{"compound": "H interstitial in amorphous In-Ga-Zn-O (In:Ga:Zn = 1:2:1)", "method": "HSE", "remark": "a learned potential made the glass; not checked against measurements", "site-to-site spread (SD) of the lowest single-hop O–O proton transfer barrier, q = +1 [eV]": 0.30}